Ge4Te3Se in R3m by r2SCAN+rVV10 and r2SCAN => stiffness coefficient c11 95.1 GPa, stiffness coefficient c12 21.4 GPa, stiffness coefficient c13 24.4 GPa, stiffness coefficient c33 38.9 GPa, stiffness coefficient c44 35.3 GPa, stiffness coefficient c14 21.4 GPa
Ag3SF in R3 by DFT-r2SCAN (remark: signs depend on the cell's orientation) => ionic contribution to the Pockels coefficient r51 1.95 pm/V, ionic contribution to the Pockels coefficient r13 1.61 pm/V, ionic contribution to the Pockels coefficient r11 0.09 pm/V, ionic contribution to the Pockels coefficient r22 -0.51 pm/V, ionic contribution to the Pockels coefficient r33 -0.92 pm/V, ionic contribution to the Pockels coefficient r41 -0.32 pm/V
bcc V by DFT-r2SCAN => average linear thermal expansivity at room temperature 8.5 10⁻⁶/K, linear thermal expansivity α averaged over the range 300–1000 K 9.2 10⁻⁶/K, αL (full QHA, 300 K) 8.8 10⁻⁶/K, electronic contribution to the thermal expansion coefficient 0.3 10⁻⁶/K, thermodynamic Gruneisen parameter (300 K) 1.59, (∂P/∂T)_V at room temperature 4.8 MPa/K [experiment: linear thermal expansion coefficient = 8.3 10⁻⁶/K (bcc, 296 to 373 K), Grüneisen parameter = 1.36 (298 K, heat capacity taken from Debye model, expansion and bulk modulus)]
cubic Cr3B7O13Br boracite by r2SCAN+U => mean force-constant self-term for Cr 202 N/m, mean force-constant self-term for B 525 N/m, mean force-constant self-term for O 429 N/m, mean force-constant self-term for Br 45 N/m
K2NaInP2 in Ibam, at 300 K by r2SCAN+rVV10 => a-axis lattice thermal conductivity 2.1 W/mK, b-direction phonon thermal conductivity kph 1.6 W/mK, κph ∥ c 2.6 W/mK
Cs2AgInCl6 double perovskite in Fm-3m by r2SCAN+rVV10 => first moment of the normalized cesium partial phonon density of states 53 1/cm, first moment of the normalized silver partial phonon density of states 79 1/cm, first moment of the normalized indium partial phonon density of states 135 1/cm, first moment of the normalized chlorine partial phonon density of states 143 1/cm
BaHfN2 in P4/nmm by DFT-r2SCAN => αe 1.42, electron polaron binding energy Ep 67 meV, polaron effective mass m*p (electron) 0.51 m₀, mean energy of the longitudinal polar phonons 47 meV
Mo2Zn9Ga3 in P-3m1 by DFT-r2SCAN => dimensionless electron–phonon coupling (EPC) strength λ 0.37, relative contribution of the three lowest phonon branches to λ 13 %, superconducting Tc 0.14 K, superconducting critical temperature Tc (anisotropic calculation) 0.18 K, Tc (McMillan) 0.16 K, critical temperature Tc estimated with the Allen–Dynes equation 0.17 K
LaY15O24 in C2 by DFT-r2SCAN (remark: signs depend on the cell's orientation) => piezoelectric tensor component e34 0.02 C/m2, piezoelectric tensor component e36 0.00 C/m2
PdCrF6 in P-1 by r2SCAN+U => F_vib including zero-point energy at 50 K 57 meV atom⁻¹, F_vib including zero-point energy at 100 K 55 meV atom⁻¹, F_vib including zero-point energy at 200 K 45 meV atom⁻¹, F_vib including zero-point energy at 298 K 27 meV atom⁻¹, F_vib including zero-point energy at 600 K -67 meV atom⁻¹, F_vib including zero-point energy at 1000 K -249 meV atom⁻¹
KPuO2(CO3) in P63/mmc by r2SCAN and HSE06 => frequency of the strongest IR mode 1480 1/cm, maximum IR mode intensity 2259 km/mol, infrared intensity sum 4131 km/mol, maximum polar-mode LO frequency ωLO 1543 1/cm
Sr3CoRuO6 in C2/c by r2SCAN+U and HSE06 => frequency of the strongest IR mode 538 1/cm, maximum IR mode intensity 1194 km/mol, infrared intensity sum 7401 km/mol, maximum polar-mode LO frequency ωLO 667 1/cm
Sn2SeS3 in Pm, p-type carriers by r2SCAN+SOC (remark: The undoped crystal's own electrons and holes change the coefficient by 10 μV/K or more up to 10¹⁸ per cm³ at 900 K, and the second set's often at heavier doping and lower temperature too. Those values hang on the gap, and on giving electrons and holes the same relaxation time. r2SCAN usually makes a gap too narrow. HSE06 gives these bands a gap of 1.75 eV) => thermopower at room temperature for a doping level of 1e+18 cm⁻³ 562 μV/K, thermopower at room temperature for a doping level of 1e+19 cm⁻³ 364 μV/K, thermopower at room temperature for a doping level of 1e+20 cm⁻³ 176 μV/K, thermopower at room temperature for a doping level of 1e+21 cm⁻³ 61 μV/K
LiLa2NbO6 in P21/c, p-type carriers by r2SCAN+SOC => peak thermoelectric power factor per relaxation time at room temperature 20 ×10¹⁰ W/(m K² s), peak thermoelectric power factor per relaxation time at 600 K 19 ×10¹⁰ W/(m K² s), peak thermoelectric power factor per relaxation time at 900 K 19 ×10¹⁰ W/(m K² s)
Ca3N2 in R-3c by DFT-r2SCAN => maximum polar-mode LO frequency ωLO 522 1/cm
Sr2Cu3O5 in Cmmm, at 600 K by DFT-r2SCAN => lattice component of thermal conductivity (κl) 3.5 W/mK, κL (isotopically pure) 3.5 W/mK, lattice thermal conductivity including grain-boundary scattering (100 nm grains) 2.8 W/mK, lattice heat diffusivity 1.2 mm²/s, constant-volume heat capacity 3.00 MJ/(m³ K), heat-capacity-weighted anharmonic linewidth (% of frequency) 5.5
Pd7Ga3 in C2/m by DFT-r2SCAN => ħω_max 29 meV
KCu2H3Se2O10 in C2/m by DFT-r2SCAN => magnetic moment 0.11 μB per atom
ScHf5N6 in C2/m by DFT-r2SCAN => mean force-constant self-term for Sc 195 N/m, mean force-constant self-term for Hf 231 N/m, mean force-constant self-term for N 206 N/m
BiAs2S4 in P1 by r2SCAN and r2SCAN+rVV10 => ε∞ 9.54, ionic part of the relative permittivity 16.9, index of refraction (n) 3.09, optical anisotropy Δn 0.394, optical reflectivity at photon energies below Eg 0.261, electronic polarisability 30.5 Å³ per formula unit
ZnB2O4 in C2/c, at 600 K by DFT-r2SCAN => third-order force as a percentage of the second-order force for classical thermal displacements 15, Γ_4ph as a percentage of Γ_total for heat-carrying phonons 19, tunnelling contribution as a percentage of thermal conductivity 19
BaH2 in Pnma by DFT-r2SCAN => F_vib including zero-point energy at 50 K 93 meV atom⁻¹, F_vib including zero-point energy at 100 K 90 meV atom⁻¹, F_vib including zero-point energy at 200 K 78 meV atom⁻¹, F_vib including zero-point energy at 298 K 61 meV atom⁻¹, F_vib including zero-point energy at 600 K -21 meV atom⁻¹, F_vib including zero-point energy at 1000 K -180 meV atom⁻¹
GaSiAsTe in P3m1 by r2SCAN+rVV10 and r2SCAN (remark: signs depend on the cell's orientation) => piezoelectric constant d15 8.9 pC/N, piezoelectric constant d22 -1.4 pC/N, piezoelectric constant d31 0.5 pC/N, piezoelectric constant d33 1.5 pC/N
HfFeRuSi in F-43m by DFT-r2SCAN => mean ε∞ 25.26